First-principles data

Formula  Space group  Case  Method  Density of states within about 0.4 eV of the Fermi level [states/eV per atom]
ScCu2Al3 intermetallic  No. 191  -  GGA-PBEsol  0.319
Nb6WRh intermetallic  No. 200  W-site Mn, 1 out of 4  HISS  0.624
Zr2CoNi2PdGe3  Amm2  -  GGA-PBEsol  0.671
SnGe11 (tin germanide)  No. 1  Ge-site Sb (site 9 of 11), 1 out of 33  GGA-PBEsol  0.186
MgTi2Pd9 intermetallic  No. 123  neutral Pd vacancy (site 3 of 4), 48-atom simulation cell  HSE  0.312
Au6Ag2Zn3  C2/m  -  GGA-PBEsol  0.246
Ge6Si3C  No. 119  C-site B, 1 out of 5  GFN1-xTB (tight binding)  0.123
Ge4C  No. 166  Ge-site Al (site 3 of 4), 1 out of 24  HSE  0.077